Calculated properties

Calculations on the band of the O-H stretch of weakly hydrogen-bonded OH bonded to two Zr (one mode per cell) at the reacting site after the step O-H* + MoO2Cl2 → O-MoO2Cl* + HCl on OH-terminated monoclinic ZrO2(001) (7.5 bridging OH nm⁻²) (A_cell = 1.1 nm²) with r2SCAN+rVV10 (remark: such values missed their lab check in r2SCAN+rVV10; the product may have lower forms; rough for a hydrogen-bonded group) yield a fundamental frequency in the Morse oscillator model of 3508 1/cm. With PW6B95-D3(BJ)//ωB97X-D3(BJ), we obtain for the complex of MoO(CH3)2Cl2 with Al(CH3)2Cl formed when MoO(CH3)Cl3 and Al(CH3)3 exchange ligands in the gas phase (multiplicity = 1) (remark: not checked against measurements) a ΔH(298 K) relative to separated reactants of -126.6 kJ mol⁻¹. Calculations on the reaction AlI3* → AlI2* + I* on Al-terminated θ-CuAl2(001) precovered with 2.2 acac per nm² (1.83 nm² cell, acac: acetylacetonate) with RPBE//rev-vdW-DF2 (remark: the layer has a lower arrangement that the search missed; the surface itself rearranges; the layer rearranges into a higher form than its reference, and a lower one may exist; the clean surface's cell may differ in width; the clean surface's value is doubtful; the top lies below the separated reactants or products) yield a ΔE_TS relative to the clean surface (gas-phase reference for both) of 1.60 eV. With transition-state theory on RPBE with r2SCAN+rVV10's prefactor, we obtain for one Mn adatom at the A step of Ir(111), the step with a square microfacet (remark: the same calculation in r2SCAN+rVV10 missed its lab check on barriers; only a scale, as the barrier is under 3 kT) an adatom jump rate per path on the terrace at 400 °C of 1.4e+11 s⁻¹. Calculations on N on O's site next to interstitial Li in monoclinic HfO2 (P21/c) (charge +1, spin 1/2, on the O site with 3 Hf at a mean 2.08 Å, about C1 symmetry, nucleus: N with 1 Li at 2.11 Å and 3 Hf at 2.14 to 2.22 Å, part of the defect and with the most spin) with DD-PBE0 on HSE06 geometries (remark: this charge is never the stable one) yield an a_iso(¹⁴N) of 18.1 MHz, an axial part b of the ¹⁴N hyperfine interaction (A∥ = a_iso + 2b) of 36.6 MHz, a ¹⁴N quadrupole coupling constant e²qQ/h of 6.30 MHz and a Voronoi atomic spin population ρ of 0.838 electrons. With LDA on PBEsol geometries, we obtain for randomly placed W atoms on Ni sites in NiSi (No. 62) (concentration 24% on the nickel sublattice, 12.0 per 100 sites overall) (remark: a cell changed shape, which a film might not allow) a density of states at the Fermi level of 0.39 states/(eV atom). Calculations on gaseous SnH2Cl2 (name: dichlorodihydridotin) with binary-encounter-Bethe (BEB) theory on G0W0 levels//ωB97X-D3(BJ) (remark: not checked against measurements) yield a Maxwellian-averaged ionization rate coefficient at an electron temperature of 2 eV of 2.1e-16 m³/s, a Maxwellian-averaged ionization rate coefficient at an electron temperature of 3 eV of 2.1e-15 m³/s, a Maxwellian-averaged ionization rate coefficient at an electron temperature of 5 eV of 1.6e-14 m³/s and a Maxwellian-averaged ionization rate coefficient at an electron temperature of 10 eV of 8.4e-14 m³/s. With HISS, we obtain for a missing oxygen atom near the interface of o-HfO2(100) on a-SiO2 (1.8 Å into the orthorhombic HfO2 from interface 1, total charge 0, reaction: the O vacancy + H2 → 2 H on its cations) (remark: one path at one site in one model; an end point may not be fully relaxed; the path dips below its end; not checked against measurements) a final-state energy relative to the isolated neutral site and gas-phase H2 of -1.18 eV. With PW6B95-D3(BJ)//ωB97X-D3(BJ), we obtain for the gas-phase ligand-exchange reaction TiBr4 + In(CH3)3 → Ti(CH3)Br3 + In(CH3)2Br (remark: not checked against measurements; part of the path wasn't followed, so the barrier may be higher) an enthalpy of the singlet transition state relative to the separated reactants at 298 K of -3.3 kJ mol⁻¹. Calculations on vacancy-compensated Er-doped Pca2₁ HfO2, Er on 6.25% of cation sites and vacancies on 1.56% of O sites (coherent with the (001) plane of the polar phase at -2% biaxial strain, in its own most stable orientation, one SQS supercell (Hf30Er2O63)) with r2SCAN meta-GGA (remark: not checked against measurements) yield a relative energy with respect to the ferroelectric Pca2_1 film of -23.8 meV per formula unit. Calculations on the reaction Ti(N(CH3)2)2Cl2* → Ti(N(CH3)2)2Cl* + Cl* on Si-terminated C54-TiSi2(111) precovered with 17.6 Ti per nm² (lateral cell area: 1.36 nm²) with optB88-vdW//rev-vdW-DF2 (remark: the same calculation in rev-vdW-DF2 missed its lab check on clean surfaces' barriers; the program warned about an electronic state; an adsorbed state may be short-lived; it may split as it lands) yield a reaction barrier measured from the adsorbed reactant of 0.21 eV. Calculations on the reaction AlI3* → AlI2* + I* on Al-terminated γ-TiAl(110) precovered with 8.8 CH3 per nm² (lateral cell area: 1.37 nm²) with harmonic transition-state theory on rev-vdW-DF2 (remark: this method missed its lab check on clean surfaces' barriers; the layer has a lower arrangement that the search missed; the barrier may be too high, as the path starts above the reactants' lowest state; the saddle has no imaginary mode on a rigid slab; the surface itself rearranges; the search may have missed a lower arrangement of the layer; may include a further rebuilding of the surface; the layer is metastable; may be too fast, as any rise to the separated fragments isn't counted) yield a decadic logarithm of the reactive sticking coefficient at 300 °C in the absence of blocking by the layer of -3.4. Calculations on one Kr atom in MgAl2O4 in non-crystalline form (at one cell's bottleneck, in a ring of 5 Al and 5 O atoms, centred 1.59 Å from the nearest atom of the undisturbed glass, closest contact Kr to O 2.54 Å) with r2SCAN+rVV10 (remark: a learned potential made the glass; bonds of the glass change; a lower path may be missing; the top is approximate, as no saddle converged) yield a diffusion jump length λ of 4.2 Å, a maximum net displacement of a glass atom in the jump over the barrier of 0.9 Å, an E_m of that single hop from its higher-energy site (coarser settings) of 1.31 eV and a single-hop migration barrier from the deeper site (coarser settings) of 1.98 eV. Calculations on a Si vacancy near the interface of SiO2 on the polar faces of 4H-SiC (model 3) (5.8 Å into the 4H-SiC from interface 1, the Si face, (0001), of 4H-SiC against SiO2, at a site bonded to 4 C) with HSE06 hybrid DFT (remark: one site in one model; this method missed its lab check) yield a thermodynamic transition level ε(-1/-2) relative to the 4H-SiC valence band maximum of 2.50 eV, an E_C − E(-1/-2) for 4H-SiC of 0.64 eV, a Fermi level above the amorphous SiO2 VBM at which charge states -1 and -2 have equal formation energy of 4.94 eV, a CTL (-1/-2) depth below the a-SiO2 CBM of 2.53 eV, a thermodynamic transition level ε(-2/-3) relative to the 4H-SiC valence band maximum of 2.91 eV and an E_C − E(-2/-3) for 4H-SiC of 0.23 eV. Calculations on an O atom (bonded to 3 In; 3.36 Å from the defect) at interstitial H (charge +1; as a hydroxyl; nearest metals Ga at 2.4 Å, Ga at 2.7 Å, In at 2.8 Å, In at 2.8 Å and In at 2.8 Å) in In-Ga-O in the amorphous phase (In:Ga at. ratio 1:1) with LAK on r2SCAN geometries (remark: such values missed their lab check; a learned potential made the glass) yield a ¹⁷O quadrupole coupling C_Q (eQV_zz/h) of 4.68 MHz. Calculations on Si–Si cleavage through H3PO4-assisted water attack on SiHF2-SiH3 (a molecular model of silicon) in aqueous solution (associative attack at 1 molar etchant, with 3 more water molecules included explicitly) with ωB97M-V/SMD//B3LYP-D4 (remark: this method missed its lab check; the change with temperature is unreliable) yield a ΔG‡ at 80 °C (maximum rise in G from the reactants or any prior minimum) of 112.2 kJ mol⁻¹, a log10 k (Eyring, per bond, k in s⁻¹, 80 °C, 1 M etchant) of -3.7, a ΔG‡ at 160 °C (maximum rise in G from the reactants or any prior minimum) of 128.5 kJ mol⁻¹ and a log10 k (Eyring, per bond, k in s⁻¹, 160 °C, 1 M etchant) of -2.5. With DFT (PBEsol), we obtain for tetragonal (P42/nmc) ZrO2:Ga with Ga at a cation-site fraction of 12.5% and compensating V_O at an O-site fraction of 3.12% (coherent with the (111) plane of the polar phase at 0% biaxial strain, in its own most stable orientation, one SQS supercell (Zr28Ga4O62)) (remark: not checked against measurements; the tetragonal cell is distorted, and is tetragonal only on average) a mean optical dielectric constant of 5.37. Calculations on loss of CO from adsorbed Ru(CO)5, giving Ru(CO)4* and CO*, on Al-terminated RuAl(100) already carrying 6.2 CH3 per nm² (lateral cell area: 1.61 nm²) with RPBE//rev-vdW-DF2 (remark: the reactant is unbound in this method, so this means little) yield a reaction barrier measured from the adsorbed reactant of 1.17 eV. With r2SCAN meta-GGA, we obtain for antisite C on the Si sublattice adjacent to F at an interstitial site in 4H-SiC (No. 186) (at the h site of Si, total magnetic moment 1 μ_B for q = 0 and 0 μ_B for q = -1, metastable configuration for q = -1) (remark: one charge is never the lowest (negative U); the pair isn't bound at some charges; this method missed its lab check) a trap level E_t − E_v (0/−) of 2.47 eV and a trap depth E_c − E_t (0/−) of 0.14 eV. With transition-state theory on RPBE-D3(0) on r2SCAN+rVV10 geometries, we obtain for one Ar atom on defective freestanding ML 1H-MoSe2 (single Se vacancy in the top plane) (remark: not checked against measurements; bonds of the sheet break open; new bonds form within the sheet; rough, by a factor of ten or more; no tunnelling) a log10 k (through-sheet barrier-crossing rate k in s⁻¹ per opening, from gas at 1 bar, 25 °C) of -137.8 and a log10 k (through-sheet barrier-crossing rate k in s⁻¹ per opening, from gas at 1 bar, 400 °C) of -57.7. With PBE0-D3(BJ)//ωB97X-D3(BJ), we obtain for gaseous Se(tBu)2 (name: bis(tert-butyl)selenium) (remark: not checked against measurements; the ion is at best metastable) an EA_ad (anion is a loosely bound fragment complex) of -0.15 eV and a VDE (anion optimizes to a loose complex of fragments) of 1.99 eV. Calculations on a substitutional Sn impurity at the Ga site adjacent to H at an interstitial site in wurtzite GaN (charge +1, spin 1/2, about Cs symmetry, nucleus: H with 1 N at 1.03 Å, part of the defect, 3.57 Å from the atom with the most spin) with r2SCAN on HSE06 geometries (remark: this charge is never the stable one) yield an isotropic component of the ¹H hyperfine tensor of 144 MHz, a ¹H anisotropic hyperfine constant b (A∥ = a + 2b) of 3.20 MHz and a Voronoi atomic spin population ρ of 0.056 electrons. Calculations on an O atom (bonded to 4 Zn; 3.32 Å from the defect) at interstitial H (charge -1; as a hydroxyl; nearest metals Zn at 2.3 Å, Zn at 2.3 Å, Zn at 2.4 Å, Zn at 2.6 Å and Zn at 2.9 Å) in Ga-Zn-O in the amorphous phase (Ga:Zn at. ratio 1:5) with HSE06 on r2SCAN geometries (remark: such values missed their lab check; a learned potential made the glass; it may ionize in a larger cell; metals trap two of the electrons, and in HSE06 such forms are almost never as stable as charge +1; includes a lasting rearrangement of the glass) yield a ¹⁷O quadrupole coupling C_Q (eQV_zz/h) of 1.81 MHz. Calculations on C on B's site next to interstitial H in h-BN (P63/mmc) (at the measured lattice, charge +1, spin 1/2, about C3v symmetry, nucleus: B with 3 N at 1.43 to 1.47 Å, 2.9 Å from the atom with the most spin, mean of 6 alike) with HSE06 hybrid DFT (remark: this charge is never the stable one; in a test radical the isotropic part was over 25% off the all-electron value) yield a ¹¹B Fermi contact term A_iso of -6.27 MHz and an axial part b of the boron-11 hyperfine tensor (where A∥ = a + 2b) of 1.01 MHz. With DFT (PBEsol), we obtain for Sb at the Σ17 (530)[001] symmetric tilt boundary in bcc Mo (A = 0.87 nm² per solute) (remark: only its sign in r2SCAN was checked against measurements) a Δ(2γ_int) per solute atom in the Rice-Wang model, solute at its most stable site on either fracture surface (negative = embrittling) of -2.48 eV. Calculations on Ti at an interstitial site in diamond-cubic Ge (at the measured lattice, charge +1, spin 3/2, about Td symmetry, nucleus: Ge with 4 Ge at 2.45 Å, 6.19 Å from the atom with the most spin, mean of 12 alike) with HSE06 hybrid DFT (remark: the isotropic part lacks core polarization) yield a ⁷³Ge Fermi contact hyperfine interaction of -1.34 MHz and a ⁷³Ge axial hyperfine parameter b (defined by A∥ = a + 2b) of -0.04 MHz. Calculations on an N vacancy near the pseudomorphic Al0.5Ga0.5N/GaN(0001) interface (1.0 Å into the Al0.5Ga0.5N from interface 1, the Ga face, (0001), of GaN against Al0.5Ga0.5N, total charge +2, reaction: H in the N vacancy → the vacancy + H on a nearby anion) with HISS + transition-state theory with a kT/h prefactor (remark: one path at one site in one model; the products have a lower arrangement; not checked against measurements) yield a log10 k_r (s⁻¹, ZPE-corrected, T = 125 °C) of 2.7 and a log10 k_r (s⁻¹, ZPE-corrected, T = 400 °C) of 7.1. With r2SCAN+rVV10//rev-vdW-DF2, we obtain for H abstraction from N2H4* to give NH2NH* and H* on Ru(10-15) bearing 1.8 PhEt per nm² (1.69 nm² cell, PhEt: ethylbenzene) (remark: not checked against measurements) a ΔE_r (each adsorbed species calculated separately) of -0.94 eV. With DD-PBE0, we obtain for Cl_O in amorphous In-Ga-Zn-O (In:Ga:Zn = 1:1:4) (O site with Ga–O = 1.84 Å, Zn–O = 1.99, 2.25 Å and In–O = 2.18 Å before defect formation) (remark: a learned potential made the glass; not checked against measurements; one site in one model) a Fermi level, counted upwards from the conduction band minimum, at which the ion takes two electrons and parts into a neutral O vacancy and a distant ion (charge +1) of -0.21 eV. With a mean-field microkinetic model on optB88-vdW//rev-vdW-DF2 (worse than guessing on published processes), we obtain for thermal ALD of CoSi2 on Co/Si-terminated CoSi2(110) from Co(EtCp)2, then Si3H8 (doses: 10 Pa for 2 s then 100 Pa for 10 s, with 5 s purges) (remark: this model missed its lab check; growth from the precursor alone may be false; the model has no sink for the precursor's carbon, so any that stays limits growth; no growth of CoSi2, with solid C favoured; that may be false, as this functional puts deposition too far uphill) a net GPC (Co, 300 °C) of 0.0071 atoms/nm², a net GPC (Si, 300 °C) of 0.014 atoms/nm², a net GPC (Co, 400 °C) of 0.00 atoms/nm² and a net GPC (Si, 400 °C) of 0.00 atoms/nm². Calculations on the etch step SOCl2(g) → Cl (on 1 Ga) + SOCl (on 1 P) (SOCl2 breaking its S-Cl bond) on unpassivated GaP(110) surface (A = 1.25 nm² per surface cell) with HSE06-D3(BJ)//r2SCAN+rVV10 (remark: not checked against measurements) yield an E_a from the adsorbed state of 0.17 eV, an apparent activation barrier relative to the separated reactants of -0.68 eV, a barrier height for the reverse reaction of 1.25 eV and an overall activation barrier (maximum energy increase from any state to a subsequent one) of 0.17 eV. With HSE06 ΔSCF on r2SCAN geometries, we obtain for an In atom (with a share of the trapped electrons; neighbours O at 2.09, 2.11, 2.25 and 2.33 Å; nearest metal Ga at 2.63 Å; 2.56 Å from the defect) at interstitial H (charge -1; as a hydroxyl; nearest metals Ga at 2.4 Å, In at 2.6 Å, Ga at 2.6 Å, Ga at 2.9 Å and In at 3.2 Å) in In-Ga-O in the amorphous phase (In:Ga at. ratio 1:5) (remark: not checked against measurements; a learned potential made the glass; metals trap two of the electrons, and in HSE06 such forms are almost never as stable as charge +1; includes a lasting rearrangement of the glass; without the cell's charged background, about 0.2 eV higher per unit of positive charge) an In 3d core-level shift (CLS) from the mean In binding energy in the pristine film of -0.46 eV.